## (111) RuIn3 surface (No. 136), top layer half a plane of In, then In
DFT-r2SCAN results
outward relaxation of surface In atoms relative to the slab center: -0.09 Å

## (110) In2Te3 surface (No. 44), top layer Te, then In, from the bulk band edges
DFT-HSE06 results
valence band maximum below the vacuum level: 5.47 eV

## GaAlP2 (No. 122), phosphorus-on-gallium antisite defect
r2SCAN with HSE06 band edges results
zero-phonon line (ZPL) for electron capture at q = +2: 1.24 eV
Franck–Condon shift for electron capture at charge +2: 0.29 eV
mean phonon energy of the q → q − 1 electron-capture transition with q = +2: 37 meV
Huang–Rhys factor (lower bound) for electron capture in the +2 charge state: 7.7
classical CC-diagram barrier to nonradiative electron trapping by a defect of charge +2: 0.79 eV
free-to-bound emission peak (radiative electron capture, initial q = +2): 0.95 eV

## (101) TaVO5 surface (No. 85), top layer O, then half a plane of O and O, from the bulk band edges
DFT-r2SCAN results
valence band maximum below the vacuum level: 8.84 eV

## ZnZrNb2O8 (No. 3), fluorine substitutional on oxygen, site 2e at 0.28 0.8 0.81
DFT-HSE06 results
(-1/+1) transition level above the valence band: 4.13 eV
(-1/+1) transition level below the conduction band: 0.73 eV

## Si2SeS3 (No. 8), nitrogen substitutional on selenium
r2SCAN+rVV10 with HSE06 band edges results
unpaired-electron count n_unp at a net charge of 0: 1
unpaired-electron count n_unp at a net charge of -1: 0.00

## X1-Lu2SiO5, interstitial silicon
DFT-HSE06 results
remark: further charges may be stable
(+2/+4) transition level above the valence band: 2.99 eV
(+2/+4) transition level below the conduction band: 3.36 eV
(0/+2) transition level above the valence band: 4.33 eV
(0/+2) transition level below the conduction band: 2.02 eV
(-2/0) transition level above the valence band: 4.95 eV
(-2/0) transition level below the conduction band: 1.40 eV

## CuTeSeCl (No. 14)
r2SCAN+rVV10 results
average volume per atom: 25.0 Å^3/atom

## beta-Zr (Im-3m), (100) surface, ending in Zr over Zr
DFT-r2SCAN results
γ_surf: 1.50 J/m^2
observed: Zr (α (hcp), P63/mmc): mean surface energy = 1.9 J/m²

## GeSe (No. 166)
r2SCAN+rVV10 results
single-layer strain on separation from the parent crystal: -3.7 %
basal spacing of the crystal: 3.91 Å
shortest interatomic distance between layers: 2.91 Å

## (0001) CdIn4Sb4S surface (No. 160), top layer Cd, then S
r2SCAN+rVV10 results
work function Φ: 3.04 eV

## (101) CuGaTeS surface (No. 24), top layer Te, then Ga and, on the other side, top layer Cu, then S
DFT-r2SCAN results
average surface energy: 0.39 J/m^2
average isotropic surface stress (positive = tensile): -0.1 N/m